DFT results

Formula; Space group; Method; Result
Ba2Ag3Ga4Al; P-4m2; r2SCAN meta-GGA; heat of formation -0.3 eV per atom
Hf3Co2In3; P-62m; r2SCAN meta-GGA; "real dielectric function ε_1(633 nm) 5.5; ε″(633 nm) 29"
monoclinic lead chromate; -; r2SCAN meta-GGA; "O 2p PDOS per atom integrated over occupied states 4.7; O 2p-band center vs. VBM (occupied states) -2.49 eV"
CaLaSn; I4/mmm; r2SCAN meta-GGA; "V_zz at the Ca nucleus -1.46 ×10²¹ V/m²; Ca quadrupolar asymmetry parameter η_Q 0.45; magnitude of C_Q(Ca) 1.44 MHz; max. NQR freq. (Ca) 0.303 MHz; V_zz at the La nucleus 3.76 ×10²¹ V/m²; La quadrupolar asymmetry parameter η_Q 0.00"